hexagonal Sc<sub>2</sub>Al (P6<sub>3</sub>/mmc) / r2SCAN / mean Bader charge (Sc) 1.20 e / mean Bader charge (Al) -2.41 e
orthorhombic ordered NiGe<sub>0.5</sub>Si<sub>0.5</sub> (Pmn2<sub>1</sub>) / r2SCAN / mean Bader charge (Ni) -0.33 e / mean Bader charge (Ge) 0.16 e / mean Bader charge (Si) 0.50 e
DyNiAl2 (Cmcm) / r2SCAN / mean Bader charge (Dy) 1.45 e / mean Bader charge (Ni) -3.12 e / mean Bader charge (Al) 0.84 e
monoclinic C<sub>7</sub>H<sub>7</sub>ClCoN<sub>2</sub>O<sub>4</sub> (C2/c) / r²SCAN+rVV10 / mean Bader charge (Co) 1.43 e / mean Bader charge (C) 0.87 e / mean Bader charge (O) -1.27 e / mean Bader charge (N) -1.35 e / mean Bader charge (H) 0.15 e / mean Bader charge (Cl) -0.73 e